DFT results

## ordered InGa2As0.5P1.5Bi (C2)
r2SCAN meta-GGA results
volume: 26.0 A^3/atom

## MgInGaHfO6 (R3)
DFT-LDA results
harmonic mean of the directional hole effective masses: 2.525 m₀

## W3TiSi8 (P4/mmm)
PET-OMAD-S (machine-learned potential) results
C44: 163.2 GPa
νH: 0.199
longitudinal acoustic velocity (polycrystalline average): 6.714 km s⁻¹
polycrystalline transverse sound velocity: 4.116 km s⁻¹
θD^el: 568.3 K

## Zr4NiSn (I422)
r2SCAN meta-GGA results
remark: doubtful
intrinsic resistivity at 300 K: 156.4 μΩ-cm